Calculated properties

r2SCAN + SOC predicts that CB electrons in Y2Cu2O2SeS (No. 99) has a thermoelectric power (TEP) at 900 K with doping of 1e+18 per cubic centimetre of -530 uV/K, a thermoelectric power (TEP) at 900 K with doping of 1e+19 per cubic centimetre of -335 uV/K, a thermoelectric power (TEP) at 900 K with doping of 1e+20 per cubic centimetre of -165 uV/K and a thermoelectric power (TEP) at 900 K with doping of 1e+21 per cubic centimetre of -102 uV/K. r2SCAN + SOC predicts that CB electrons in distorted perovskite SrHfS3 has a thermoelectric power (TEP) at 900 K with doping of 1e+18 per cubic centimetre of -693 uV/K, a thermoelectric power (TEP) at 900 K with doping of 1e+19 per cubic centimetre of -495 uV/K, a thermoelectric power (TEP) at 900 K with doping of 1e+20 per cubic centimetre of -300 uV/K and a thermoelectric power (TEP) at 900 K with doping of 1e+21 per cubic centimetre of -118 uV/K. HSE06 + SOC gives CB electrons in R-Nb2O5 a thermoelectric power (TEP) at 900 K with doping of 1e+18 per cubic centimetre of -628 uV/K, a thermoelectric power (TEP) at 900 K with doping of 1e+19 per cubic centimetre of -431 uV/K, a thermoelectric power (TEP) at 900 K with doping of 1e+20 per cubic centimetre of -243 uV/K and a thermoelectric power (TEP) at 900 K with doping of 1e+21 per cubic centimetre of -112 uV/K. HSE06 + SOC gives holes in barium strontium fluoride Ba4SrF10 (No. 87) (remark: The holes are so heavy that they may hop rather than move in bands, which the calculation assumes) a thermoelectric power (TEP) at 900 K with doping of 1e+18 per cubic centimetre of 928 uV/K, a thermoelectric power (TEP) at 900 K with doping of 1e+19 per cubic centimetre of 730 uV/K, a thermoelectric power (TEP) at 900 K with doping of 1e+20 per cubic centimetre of 531 uV/K and a thermoelectric power (TEP) at 900 K with doping of 1e+21 per cubic centimetre of 333 uV/K. HSE06 + SOC predicts that CB electrons in BaSi(PO4)2 (No. 12) has a thermoelectric power (TEP) at 900 K with doping of 1e+18 per cubic centimetre of -554 uV/K, a thermoelectric power (TEP) at 900 K with doping of 1e+19 per cubic centimetre of -357 uV/K, a thermoelectric power (TEP) at 900 K with doping of 1e+20 per cubic centimetre of -172 uV/K and a thermoelectric power (TEP) at 900 K with doping of 1e+21 per cubic centimetre of -54 uV/K. r2SCAN + SOC gives CB electrons in NaOH·H2O (No. 61) a thermoelectric power (TEP) at 900 K with doping of 1e+18 per cubic centimetre of -549 uV/K, a thermoelectric power (TEP) at 900 K with doping of 1e+19 per cubic centimetre of -352 uV/K and a thermoelectric power (TEP) at 900 K with doping of 1e+20 per cubic centimetre of -168 uV/K. r2SCAN + SOC predicts that holes in ScGaO3 (P63cm) has a thermoelectric power (TEP) at 900 K with doping of 1e+18 per cubic centimetre of 867 uV/K, a thermoelectric power (TEP) at 900 K with doping of 1e+19 per cubic centimetre of 669 uV/K, a thermoelectric power (TEP) at 900 K with doping of 1e+20 per cubic centimetre of 470 uV/K and a thermoelectric power (TEP) at 900 K with doping of 1e+21 per cubic centimetre of 272 uV/K. HSE06 + SOC gives holes in lithium niobium oxide Li2NbO3 (No. 12) a thermoelectric power (TEP) at 900 K with doping of 1e+18 per cubic centimetre of 772 uV/K, a thermoelectric power (TEP) at 900 K with doping of 1e+19 per cubic centimetre of 575 uV/K, a thermoelectric power (TEP) at 900 K with doping of 1e+20 per cubic centimetre of 377 uV/K and a thermoelectric power (TEP) at 900 K with doping of 1e+21 per cubic centimetre of 188 uV/K.